Calculated properties

Calculations on AlSc<sub>3</sub>C<sub>4</sub> (#71) with PBEsol yield a formation energy of -0.52 eV per atom. Calculations on W<sub>7</sub>Ta (#229) with BEEF-vdW yield a formation energy of -0.05 eV per atom.